{"compound": "Mo2VO6", "space_group": "P4_2/mnm, No. 136", "method": "r2SCAN+U", "magnetic moment [μB/atom]": 0.6}